ruthenium metal (space group Fm-3m, cubic), Si solute atom at an Ru lattice site, coherent TB on (111),
functional: r2SCAN
remark: this method missed its lab check; the reference site may not be converged
Δγ per 1% of sites (dilute random solution estimate): 8.8 mJ/m²

copper (space group Fm-3m, cubic), Hf solute atom at an Cu lattice site, coherent TB on (111),
functional: r2SCAN
remark: this method missed its lab check
Δγ per 1% of sites (dilute random solution estimate): -0.5 mJ/m²

iridium (space group Fm-3m, cubic), substitutional As on the Ir site at the (111) intrinsic stacking fault
functional: r2SCAN
remark: this method missed its lab check
Δγ per 1% of sites (dilute random solution estimate): -19.6 mJ/m²

aluminum (space group Fm-3m, cubic), Ca solute atom at an Al lattice site, coherent TB on (111),
functional: r2SCAN (VASP)
remark: this method missed its lab check; the reference site may not be converged
Δγ per 1% of sites (dilute random solution estimate): -5.6 mJ/m²